Simulation summary

According to DFT-r2SCAN, the Ni(1 1 1) surface (d_slab = 10.0 Å) has a N(E) within ~0.2 eV of EF of 1.071 states/eV per atom, a spin polarisation of the electronic states near the Fermi level of -73.32 % and a highest spin magnetic moment among all atomic sites of 0.780 Bohr magnetons. At the DFT-PBEsol level, the (0 1 0) surface plane of iron nickel boride (FeNiB2) (space group Amm2, No. 38) (d_slab = 5.7 Å) shows a N(E) within ~0.2 eV of EF of 0.534 states/eV per atom, a spin polarisation of the electronic states near the Fermi level of -26.24 % and a highest spin magnetic moment among all atomic sites of 1.923 Bohr magnetons. According to rev-vdW-DF2, the (11-20) surface plane of aluminum boride (AlB2) (space group P6/mmm, No. 191) (d_slab = 4.5 Å) has a N(E) within ~0.2 eV of EF of 0.323 states/eV per atom. According to DFT-PBE, a (001) slab of intermetallic PtCu4 (film thickness ~13 Å, {110}-oriented with respect to the parent cubic axes) has a N(E) within ~0.2 eV of EF of 0.414 states/eV per atom. At the WC level, the (001) surface of rock-salt TiN (space group Fm-3m) (12.6 Å film) shows a N(E) within ~0.2 eV of EF of 0.351 states/eV per atom. At the DFT-PBEsol level, TiMo3CN (space group Imm2, No. 44) shows a N(E) within ~0.2 eV of EF of 0.477 states/eV per atom. At the DFT-PBEsol level, the intermetallic PdAl(0 0 1) surface (space group P213, No. 198) (d_slab = 7.4 Å) shows a N(E) within ~0.2 eV of EF of 0.317 states/eV per atom. According to DFT-PBE, In2NP (space group P3m1, No. 156) has a N(E) within ~0.2 eV of EF of 0.120 states/eV per atom. According to DFT-PBEsol, BaHfCCl (space group R3m, No. 160) has a N(E) within ~0.2 eV of EF of 0.367 states/eV per atom and an average electron speed at the Fermi level of 4.947 10⁵ m/s. At the DFT (LDA) level, the C49 TiSi2(0 0 1) surface (space group Cmcm, No. 63) (d_slab = 8.9 Å) shows a N(E) within ~0.2 eV of EF of 0.369 states/eV per atom. According to DFT-PBEsol, the Au(0 0 1) surface (d_slab = 8.3 Å) has a N(E) within ~0.2 eV of EF of 0.320 states/eV per atom. According to rev-vdW-DF2, TiPtSe2Te2 (space group Pm) has a N(E) within ~0.2 eV of EF of 0.233 states/eV per atom.